Calculated properties

According to r²SCAN, an In atom (bonded to 5 O at 2.07 to 2.32 Å) (the lower in coupling of 2 such) in amorphous In2O3 (defect-free, quenched sample 2) (remark: such values missed their lab check, which had only other elements; a learned potential made the glass) has a C_Q (e²qQ/h) of ¹¹⁵In of -223 MHz and an asymmetry parameter of the nuclear quadrupole interaction of 0.68.